## cubic MgTiIrIn in F-43m, No. 216
PBEsol results
electron effective mass: 1.95 electron masses